Calculated properties

Crystal, Space group, System, Method, Remark, Result
Ag2 Ca5 Cd1, Fmmm, "Hg incorporated on the Ag sublattice (Hg(Ag)), substituted fraction x = 1/8", v2-sregTM, -, density of states N(E) averaged over approximately E_F ± 0.4 eV 0.729 states/eV per atom
Al3 Fe1 Si2, Pbcn, "Ga incorporated on the Si sublattice (Ga(Si)), substituted fraction x = 1/8", TASK, -, density of states N(E) averaged over approximately E_F ± 0.4 eV 0.227 states/eV per atom
La2Au7Al3, P2/m, "neutral B interstitial, 24-atom cell", HSE, -, density of states N(E) averaged over approximately E_F ± 0.4 eV 0.331 states/eV per atom
Au1 Ca3 Ge2 Sn3, P31m, "neutral Sn-site vacancy (V(Sn)), 27-site supercell", GGA-PBEsol, -, density of states N(E) averaged over approximately E_F ± 0.4 eV 0.381 states/eV per atom
Cd1 Hf4 Y4 Zn7, I4/mmm, near configuration, GGA-PBEsol, -, density of states N(E) averaged over approximately E_F ± 0.4 eV 0.725 states/eV per atom; energy of the pair relative to the two isolated defects -0.060 eV
N4 Sc3 Zr1, Cmmm, -, TM, -, density of states N(E) averaged over approximately E_F ± 0.4 eV 0.160 states/eV per atom
Au4 In2 Sb1, P2_1/m, "neutral In on the Au site (In(Au)) (10-fold site), 28-site supercell", HSE, -, density of states N(E) averaged over approximately E_F ± 0.4 eV 0.350 states/eV per atom
Mg2 Pd3 Sn2, R3m, "neutral Mg on the Pd site (Mg(Pd)) (site 1 of 3), 28-site supercell", LAK, -, density of states N(E) averaged over approximately E_F ± 0.4 eV 0.364 states/eV per atom
Co2 Pt7, Fmmm, "Fe incorporated on the Co sublattice (Fe(Co)), substituted fraction x = 1/6", r²SCAN, -, density of states N(E) averaged over approximately E_F ± 0.4 eV 0.735 states/eV per atom; degree of spin polarisation around E_F -19.37 %; total spin magnetic moment of the cell 20.3 μ_B; highest spin magnetic moment among all atomic sites 3.518 μ_B
Al3 Ni5, Cmmm, -, HSE12, -, density of states N(E) averaged over approximately E_F ± 0.4 eV 0.260 states/eV per atom
SrRuFeGe2, I-4m2, -, r²SCAN, -, density of states N(E) averaged over approximately E_F ± 0.4 eV 0.458 states/eV per atom; degree of spin polarisation around E_F -15.00 %; highest spin magnetic moment among all atomic sites 2.658 μ_B
Co1 Ga1 Pd1 Ti1, I-4m2, "Ge incorporated on the Ga sublattice (Ge(Ga)), substituted fraction x = 1/8", HSE, -, density of states N(E) averaged over approximately E_F ± 0.4 eV 0.445 states/eV per atom
Cu3 Pd4 Sn2, C2/m, -, BEEF-vdW, -, density of states N(E) averaged over approximately E_F ± 0.4 eV 0.334 states/eV per atom
Bi2 Cs2 Lu2 S1, I4/mmm, "neutral Lu-site vacancy (V(Lu)), 35-site supercell", r²SCAN, -, density of states N(E) averaged over approximately E_F ± 0.4 eV 0.295 states/eV per atom
tantalum diselenide, P-6m2, "Na incorporated on the Ta sublattice (Na(Ta)) (site 3 of 3), substituted fraction x = 1/12", rev-vdW-DF2, -, density of states N(E) averaged over approximately E_F ± 0.4 eV 0.573 states/eV per atom
Br3 Fe1 H4 N1, P6_3, "C incorporated on the N sublattice (C(N)), substituted fraction x = 1/4", GGA-PBEsol, -, density of states N(E) averaged over approximately E_F ± 0.4 eV 0.302 states/eV per atom; degree of spin polarisation around E_F -99.26 %; total spin magnetic moment of the cell 17 μ_B; highest spin magnetic moment among all atomic sites 3.590 μ_B
Ca3WN3, P63/m, "C substituting for N, 1 in 12", GGA-PBEsol, -, density of states N(E) averaged over approximately E_F ± 0.4 eV 0.472 states/eV per atom
Au2Ag, I41/amd, "neutral Au vacancy (next to 6 Ag and 6 Au), 24-atom cell", HSE, -, density of states N(E) averaged over approximately E_F ± 0.4 eV 0.267 states/eV per atom
B20 PtAl, P2_13, -, HSE03, -, density of states N(E) averaged over approximately E_F ± 0.4 eV 0.199 states/eV per atom
B3 Ru2, P6_3/mmc, "Pd incorporated on the Ru sublattice (Pd(Ru)), 25% Pd substitution", HISS, -, density of states N(E) averaged over approximately E_F ± 0.4 eV 0.192 states/eV per atom
ZrBi, P213, "neutral Zr vacancy, 32-atom cell", r²SCAN, -, density of states N(E) averaged over approximately E_F ± 0.4 eV 0.535 states/eV per atom
Fe1 Nb6 Sn2, P31m, "Pb incorporated on the Sn sublattice (Pb(Sn)), substituted fraction x = 1/6", LDA, -, density of states N(E) averaged over approximately E_F ± 0.4 eV 0.826 states/eV per atom
Al2 C3 Ti4 V1, R-3m, "Cl incorporated on the C sublattice (Cl(C)) (next to 3 Ti and 3 V), substituted fraction x = 1/12", v2-sregTM, -, density of states N(E) averaged over approximately E_F ± 0.4 eV 0.449 states/eV per atom
L12 PdCu3, Pm-3m, "As substituting for Cu, 1 in 24", GGA-PBEsol, -, density of states N(E) averaged over approximately E_F ± 0.4 eV 0.319 states/eV per atom
B2 TiRu, Pm-3m, "Ni incorporated on the Ru sublattice (Ni(Ru)), substituted fraction x = 1/16", r²SCAN, -, density of states N(E) averaged over approximately E_F ± 0.4 eV 0.377 states/eV per atom
Nb1 S6 Te2 W3, P3m1, "N incorporated on the S sublattice (N(S)) (site 2 of 6), substituted fraction x = 1/18", r2SCAN+D3(BJ), -, density of states N(E) averaged over approximately E_F ± 0.4 eV 0.339 states/eV per atom
Al1 Zn1, P4/nmm, "neutral Zn on the Al site (Zn(Al)), 32-site supercell", r2SCAN+rVV10, doubtful, density of states N(E) averaged over approximately E_F ± 0.4 eV 0.319 states/eV per atom
Pt4S3Se5, -, sheet, GGA-PBEsol, -, density of states N(E) averaged over approximately E_F ± 0.4 eV 0.008 states/eV per atom
Ag2 Au9 Pd1, P4/mmm, "neutral Au-site vacancy (V(Au)) (site 3 of 4), 24-site supercell", r2SCAN+SOC, -, density of states N(E) averaged over approximately E_F ± 0.4 eV 0.293 states/eV per atom
B2 ruthenium aluminide, Pm-3m, "Cr incorporated on the Al sublattice (Cr(Al)), substituted fraction x = 1/16", MS0, -, density of states N(E) averaged over approximately E_F ± 0.4 eV 0.689 states/eV per atom
Cu1 Pd2 Y3, P-3m1, "Fe incorporated on the Pd sublattice (Fe(Pd)) (site 3 of 3), substituted fraction x = 1/12", r²SCAN, -, density of states N(E) averaged over approximately E_F ± 0.4 eV 0.642 states/eV per atom; degree of spin polarisation around E_F -2.60 %; total spin magnetic moment of the cell 1.996 μ_B; highest spin magnetic moment among all atomic sites 2.751 μ_B
pyrite-type ruthenium dioxide, -, "Si incorporated on the O sublattice (Si(O)), 3.12% Si substitution", r²SCAN, -, density of states N(E) averaged over approximately E_F ± 0.4 eV 0.506 states/eV per atom